amorphous C₉₆H₅₄ (a-C:H, [H] = 36 at.%), one NH3 molecule, guest stationary in the most stable position of one cell, its centre 2.31 Å from the nearest atom of the empty glass, nearest guest–host pair H–H at 2.04 Å by r2SCAN+rVV10 (remark: the glass is a bond-switching model; for the intact gas, which may also react with the glass) -> harmonic wavenumber ν̃ of the 7th highest guest mode in a rigid glass matrix 400 cm⁻¹, harmonic wavenumber ν̃ of the 8th highest guest mode in a rigid glass matrix 330 cm⁻¹, harmonic wavenumber ν̃ of the 9th highest guest mode in a rigid glass matrix 230 cm⁻¹, harmonic wavenumber ν̃ of the 10th highest guest mode in a rigid glass matrix 190 cm⁻¹, harmonic wavenumber ν̃ of the 11th highest guest mode in a rigid glass matrix 150 cm⁻¹, harmonic wavenumber ν̃ of the 12th highest guest mode in a rigid glass matrix 90 cm⁻¹
OSG (SiCOH) with one methyl group per three Si atoms (modeled as Si₃₀C₁₀O₅₅H₃₀), one CH4 molecule, one cell's bottleneck site, center-to-nearest-atom distance 1.16 Å in the unperturbed glass, closest contact pair H/H at 2.15 Å, evaluated at the saddle point by r2SCAN+rVV10 (remark: the glass is a bond-switching model) -> highest harmonic frequency of the guest (host atoms fixed) 3190 cm⁻¹, 2nd highest harmonic vibrational wavenumber of the guest in the rigid glass 3160 cm⁻¹, 3rd highest harmonic normal-mode frequency of the gas species with the glass network fixed 3140 cm⁻¹, harmonic wavenumber ν̃ of the 4th highest guest mode in a rigid glass matrix 3030 cm⁻¹, harmonic wavenumber ν̃ of the 5th highest guest mode in a rigid glass matrix 1560 cm⁻¹, harmonic wavenumber ν̃ of the 6th highest guest mode in a rigid glass matrix 1550 cm⁻¹
Si₄O₅N₂ (amorphous), one Xe atom, TS at one cell's bottleneck, 7 Si/2 N/5 O ring, center 1.6 Å from nearest undisplaced glass atom, min. contact Xe–O 2.56 Å by r2SCAN+rVV10 (remark: a learned potential made the glass) -> highest harmonic frequency of the guest (host atoms fixed) 200 cm⁻¹, 2nd highest harmonic vibrational wavenumber of the guest in the rigid glass 120 cm⁻¹
SiO₂ (amorphous), one He atom, saddle-point configuration at one amorphous cell's Si7O7 ring bottleneck, nearest atom 2.29 Å from the center in the gas-free matrix, minimum penetrant–matrix distance He–O 2.38 Å by r2SCAN+rVV10 (remark: a learned potential made the glass) -> highest harmonic frequency of the guest (host atoms fixed) 370 cm⁻¹, 2nd highest harmonic vibrational wavenumber of the guest in the rigid glass 300 cm⁻¹
Si₂₂C₂₂O₃₃H₆₆ supercell representing low-k OSG (SiCOH) with one terminal methyl per Si, one Xe atom, transition state with closest guest–host pair Xe···H at 2.90 Å, in one cell's bottleneck centred 1.88 Å from the nearest atom of the glass without the guest by r2SCAN+rVV10 (remark: the glass is a bond-switching model; what the saddle joins is unconfirmed; the barrier is only a lower bound for its path; one of the path's saddles is unconfirmed, so the barrier may be too low) -> highest harmonic frequency of the guest (host atoms fixed) 80 cm⁻¹, 2nd highest harmonic vibrational wavenumber of the guest in the rigid glass 50 cm⁻¹
organosilicate glass (SiCOH) with CH3/Si = 2/3 (Si₂₇C₁₈O₄₅H₅₄ model), one HCl molecule, site of lowest insertion energy in one supercell, nearest atom of the unperturbed glass 3.13 Å from its center, tightest contact H–O 1.93 Å, thermal motion neglected by r2SCAN+rVV10 (remark: the glass is a bond-switching model) -> highest harmonic frequency of the guest (host atoms fixed) 2710 cm⁻¹, 2nd highest harmonic vibrational wavenumber of the guest in the rigid glass 460 cm⁻¹, 3rd highest harmonic normal-mode frequency of the gas species with the glass network fixed 370 cm⁻¹, harmonic wavenumber ν̃ of the 4th highest guest mode in a rigid glass matrix 100 cm⁻¹, harmonic wavenumber ν̃ of the 5th highest guest mode in a rigid glass matrix 80 cm⁻¹, harmonic wavenumber ν̃ of the 6th highest guest mode in a rigid glass matrix 40 cm⁻¹
amorphous hydrogenated silicon carbide (a-SiC:H) containing 42 at.% hydrogen (Si₄₀C₄₄H₆₀ model), one CO2 molecule, site of lowest insertion energy in one supercell, nearest atom of the unperturbed glass 2.25 Å from its center, tightest contact O–H 2.35 Å, thermal motion neglected by r2SCAN+rVV10 (remark: the glass is a bond-switching model; for the intact gas, which may also react with the glass) -> highest harmonic frequency of the guest (host atoms fixed) 2400 cm⁻¹, 2nd highest harmonic vibrational wavenumber of the guest in the rigid glass 1350 cm⁻¹, 3rd highest harmonic normal-mode frequency of the gas species with the glass network fixed 630 cm⁻¹, harmonic wavenumber ν̃ of the 4th highest guest mode in a rigid glass matrix 590 cm⁻¹, harmonic wavenumber ν̃ of the 5th highest guest mode in a rigid glass matrix 190 cm⁻¹, harmonic wavenumber ν̃ of the 6th highest guest mode in a rigid glass matrix 170 cm⁻¹
H-containing amorphous SiBCN (8 at.% H, simulated as Si₂₈B₂₄N₅₄C₈H₁₀), one CH4 molecule, at one cell's bottleneck, in a ring of 5 Si, 3 B, 2 C and 6 N atoms, centred 1.58 Å from the nearest atom of the undisturbed glass, closest contact H to B 1.81 Å, at the transition state by r2SCAN+rVV10 (remark: the glass is a bond-switching model; for the intact gas, which may also react with the glass) -> highest harmonic frequency of the guest (host atoms fixed) 3230 cm⁻¹, 2nd highest harmonic vibrational wavenumber of the guest in the rigid glass 3200 cm⁻¹, 3rd highest harmonic normal-mode frequency of the gas species with the glass network fixed 3100 cm⁻¹, harmonic wavenumber ν̃ of the 4th highest guest mode in a rigid glass matrix 2970 cm⁻¹, harmonic wavenumber ν̃ of the 5th highest guest mode in a rigid glass matrix 1550 cm⁻¹, harmonic wavenumber ν̃ of the 6th highest guest mode in a rigid glass matrix 1530 cm⁻¹
amorphous SiOCN with 11% H (modelled as Si40O40N18C10H14), one Ar atom, at one cell's bottleneck, in a ring of 11 Si, 2 C, 2 N and 7 O atoms, centred 2.28 Å from the nearest atom of the undisturbed glass, closest contact Ar to H 2.42 Å, at the transition state by r2SCAN+rVV10 (remark: the glass is a bond-switching model) -> highest harmonic frequency of the guest (host atoms fixed) 180 cm⁻¹, 2nd highest harmonic vibrational wavenumber of the guest in the rigid glass 140 cm⁻¹
a-Si:H with C_H = 10 at.% (simulation cell: H₁₂Si₁₀₈), one NO molecule, site of lowest insertion energy in one supercell, nearest atom of the unperturbed glass 2.74 Å from its center, tightest contact O–H 2.59 Å, thermal motion neglected by r2SCAN+rVV10 (remark: a learned potential made the glass; the search can miss sites where the gas takes an electron or reacts; for the intact gas, which may also react with the glass) -> highest harmonic frequency of the guest (host atoms fixed) 1840 cm⁻¹, 2nd highest harmonic vibrational wavenumber of the guest in the rigid glass 140 cm⁻¹, 3rd highest harmonic normal-mode frequency of the gas species with the glass network fixed 100 cm⁻¹, harmonic wavenumber ν̃ of the 4th highest guest mode in a rigid glass matrix 90 cm⁻¹, harmonic wavenumber ν̃ of the 5th highest guest mode in a rigid glass matrix 60 cm⁻¹, harmonic wavenumber ν̃ of the 6th highest guest mode in a rigid glass matrix 50 cm⁻¹
borophosphosilicate glass with three B and two P to 14 Si (modelled as Si28B6P4O75), one H2O molecule, at one cell's lowest site, centred 1.93 Å from the nearest atom of the undisturbed glass, closest contact H to O 1.44 Å, at rest by r2SCAN+rVV10 (remark: the glass is a bond-switching model) -> highest harmonic frequency of the guest (host atoms fixed) 3020 cm⁻¹, 2nd highest harmonic vibrational wavenumber of the guest in the rigid glass 2720 cm⁻¹, 3rd highest harmonic normal-mode frequency of the gas species with the glass network fixed 1630 cm⁻¹, harmonic wavenumber ν̃ of the 4th highest guest mode in a rigid glass matrix 1190 cm⁻¹, harmonic wavenumber ν̃ of the 5th highest guest mode in a rigid glass matrix 1020 cm⁻¹, harmonic wavenumber ν̃ of the 6th highest guest mode in a rigid glass matrix 670 cm⁻¹
Ga₂O₃ (amorphous), one H2O molecule, site of lowest insertion energy in one supercell, nearest atom of the unperturbed glass 2.59 Å from its center, tightest contact H–O 1.43 Å, thermal motion neglected by r2SCAN+rVV10 (remark: a learned potential made the glass; bonds of the glass change; for the intact gas, which may also react with the glass) -> harmonic wavenumber ν̃ of the 7th highest guest mode in a rigid glass matrix 480 cm⁻¹, harmonic wavenumber ν̃ of the 8th highest guest mode in a rigid glass matrix 320 cm⁻¹, harmonic wavenumber ν̃ of the 9th highest guest mode in a rigid glass matrix 230 cm⁻¹
hydrogenated amorphous silicon carbonitride (SiCN:H) with 39% H (modelled as Si36N22C28H54), one H2O molecule, at one cell's bottleneck, centred 1.94 Å from the nearest atom of the undisturbed glass, closest contact H to H 1.90 Å, at the transition state by r2SCAN+rVV10 (remark: the glass is a bond-switching model; for the intact gas, which may also react with the glass) -> highest harmonic frequency of the guest (host atoms fixed) 3840 cm⁻¹, 2nd highest harmonic vibrational wavenumber of the guest in the rigid glass 3720 cm⁻¹, 3rd highest harmonic normal-mode frequency of the gas species with the glass network fixed 1580 cm⁻¹, harmonic wavenumber ν̃ of the 4th highest guest mode in a rigid glass matrix 400 cm⁻¹, harmonic wavenumber ν̃ of the 5th highest guest mode in a rigid glass matrix 340 cm⁻¹, harmonic wavenumber ν̃ of the 6th highest guest mode in a rigid glass matrix 310 cm⁻¹
bridged organosilica glass (SiCOH) with 25% CH₂ and 75% O bridges (simulated as Si₃₂C₁₆O₄₈H₃₂), one CH4 molecule, guest stationary in the most stable position of one cell, its centre 2.81 Å from the nearest atom of the empty glass, nearest guest–host pair H–H at 2.49 Å by r2SCAN+rVV10 (remark: the glass is a bond-switching model) -> harmonic wavenumber ν̃ of the 13th highest guest mode in a rigid glass matrix 80 cm⁻¹
amorphous silicon oxycarbide with 9% C and no H (modelled as Si42C10O64), one NO molecule, at one cell's lowest site, centred 3.09 Å from the nearest atom of the undisturbed glass, closest contact N to O 2.87 Å, at rest by r2SCAN+rVV10 (remark: the glass is a bond-switching model; the search can miss sites where the gas takes an electron or reacts) -> highest harmonic frequency of the guest (host atoms fixed) 1990 cm⁻¹, 2nd highest harmonic vibrational wavenumber of the guest in the rigid glass 130 cm⁻¹, 3rd highest harmonic normal-mode frequency of the gas species with the glass network fixed 100 cm⁻¹, harmonic wavenumber ν̃ of the 4th highest guest mode in a rigid glass matrix 70 cm⁻¹, harmonic wavenumber ν̃ of the 5th highest guest mode in a rigid glass matrix 60 cm⁻¹, harmonic wavenumber ν̃ of the 6th highest guest mode in a rigid glass matrix 30 cm⁻¹
SiO₂ glass with six Si atoms per OH group (represented by Si₃₆O₇₅H₆), one He atom, site of lowest insertion energy in one supercell, nearest atom of the unperturbed glass 3.04 Å from its center, tightest contact He–O 3.05 Å, thermal motion neglected by r2SCAN+rVV10 (remark: the glass is a bond-switching model) -> highest harmonic frequency of the guest (host atoms fixed) 110 cm⁻¹
HfAl₂O₅ (amorphous), one H2O molecule, transition state with closest guest–host pair H···O at 1.45 Å, in one cell's bottleneck centred 1.72 Å from the nearest atom of the glass without the guest by r2SCAN+rVV10 (remark: a learned potential made the glass; bonds of the glass change; for the intact gas, which may also react with the glass; the gas reacts beyond the saddle) -> highest harmonic frequency of the guest (host atoms fixed) 3230 cm⁻¹, 2nd highest harmonic vibrational wavenumber of the guest in the rigid glass 2460 cm⁻¹, 3rd highest harmonic normal-mode frequency of the gas species with the glass network fixed 1560 cm⁻¹, harmonic wavenumber ν̃ of the 4th highest guest mode in a rigid glass matrix 1400 cm⁻¹, harmonic wavenumber ν̃ of the 5th highest guest mode in a rigid glass matrix 1250 cm⁻¹, harmonic wavenumber ν̃ of the 6th highest guest mode in a rigid glass matrix 500 cm⁻¹
amorphous HfSiO4, one Ar atom, at one cell's bottleneck, in a ring of 3 Hf, 4 Si and 7 O atoms, centred 1.96 Å from the nearest atom of the undisturbed glass, closest contact Ar to O 2.47 Å, at the transition state by r2SCAN+rVV10 (remark: a learned potential made the glass; bonds of the glass change) -> highest harmonic frequency of the guest (host atoms fixed) 290 cm⁻¹, 2nd highest harmonic vibrational wavenumber of the guest in the rigid glass 160 cm⁻¹
GeS₂ (amorphous), one He atom, transition state with closest guest–host pair He···S at 2.69 Å, in one cell's bottleneck centred 2.49 Å from the nearest atom of the glass without the guest by r2SCAN+rVV10 (remark: a learned potential made the glass) -> highest harmonic frequency of the guest (host atoms fixed) 370 cm⁻¹, 2nd highest harmonic vibrational wavenumber of the guest in the rigid glass 260 cm⁻¹
amorphous Ta2O5, one H2O molecule, at one cell's bottleneck, in a ring of 5 Ta and 5 O atoms, centred 1.7 Å from the nearest atom of the undisturbed glass, closest contact H to O 1.77 Å, at the transition state by r2SCAN+rVV10 (remark: a learned potential made the glass; for the intact gas, which may also react with the glass; a lower path may be missing) -> highest harmonic frequency of the guest (host atoms fixed) 3560 cm⁻¹, 2nd highest harmonic vibrational wavenumber of the guest in the rigid glass 3370 cm⁻¹, 3rd highest harmonic normal-mode frequency of the gas species with the glass network fixed 1520 cm⁻¹, harmonic wavenumber ν̃ of the 4th highest guest mode in a rigid glass matrix 920 cm⁻¹, harmonic wavenumber ν̃ of the 5th highest guest mode in a rigid glass matrix 710 cm⁻¹, harmonic wavenumber ν̃ of the 6th highest guest mode in a rigid glass matrix 510 cm⁻¹
fluorine-doped silicate glass (SiOF) with 7 at% F (Si₃₆F₈O₆₈ supercell), one H2O molecule, site of lowest insertion energy in one supercell, nearest atom of the unperturbed glass 2.54 Å from its center, tightest contact H–F 2.00 Å, thermal motion neglected by r2SCAN+rVV10 (remark: the glass is a bond-switching model) -> highest harmonic frequency of the guest (host atoms fixed) 3850 cm⁻¹, 2nd highest harmonic vibrational wavenumber of the guest in the rigid glass 3750 cm⁻¹, 3rd highest harmonic normal-mode frequency of the gas species with the glass network fixed 1600 cm⁻¹, harmonic wavenumber ν̃ of the 4th highest guest mode in a rigid glass matrix 450 cm⁻¹, harmonic wavenumber ν̃ of the 5th highest guest mode in a rigid glass matrix 400 cm⁻¹, harmonic wavenumber ν̃ of the 6th highest guest mode in a rigid glass matrix 320 cm⁻¹
amorphous Si3N4, one Kr atom, at one cell's bottleneck, in a ring of 6 Si and 6 N atoms, centred 1.71 Å from the nearest atom of the undisturbed glass, closest contact Kr to N 2.45 Å, at the transition state by r2SCAN+rVV10 (remark: a learned potential made the glass; bonds of the glass change) -> highest harmonic frequency of the guest (host atoms fixed) 260 cm⁻¹, 2nd highest harmonic vibrational wavenumber of the guest in the rigid glass 230 cm⁻¹
La₂O₃ (amorphous), one H2O molecule, site of lowest insertion energy in one supercell, nearest atom of the unperturbed glass 2.48 Å from its center, tightest contact H–O 1.47 Å, thermal motion neglected by r2SCAN+rVV10 (remark: a learned potential made the glass; for the intact gas, which may also react with the glass; a structure isn't fully relaxed) -> highest harmonic frequency of the guest (host atoms fixed) 2920 cm⁻¹, 2nd highest harmonic vibrational wavenumber of the guest in the rigid glass 2170 cm⁻¹, 3rd highest harmonic normal-mode frequency of the gas species with the glass network fixed 1560 cm⁻¹, harmonic wavenumber ν̃ of the 4th highest guest mode in a rigid glass matrix 1150 cm⁻¹, harmonic wavenumber ν̃ of the 5th highest guest mode in a rigid glass matrix 1100 cm⁻¹, harmonic wavenumber ν̃ of the 6th highest guest mode in a rigid glass matrix 870 cm⁻¹
InGaZnO₄ (amorphous), one H2O molecule, site of lowest insertion energy in one supercell, nearest atom of the unperturbed glass 2.09 Å from its center, tightest contact H–O 1.45 Å, thermal motion neglected by r2SCAN+rVV10 (remark: a learned potential made the glass; for the intact gas, which may also react with the glass) -> highest harmonic frequency of the guest (host atoms fixed) 2790 cm⁻¹, 2nd highest harmonic vibrational wavenumber of the guest in the rigid glass 2660 cm⁻¹, 3rd highest harmonic normal-mode frequency of the gas species with the glass network fixed 1670 cm⁻¹, harmonic wavenumber ν̃ of the 4th highest guest mode in a rigid glass matrix 1010 cm⁻¹, harmonic wavenumber ν̃ of the 5th highest guest mode in a rigid glass matrix 970 cm⁻¹, harmonic wavenumber ν̃ of the 6th highest guest mode in a rigid glass matrix 890 cm⁻¹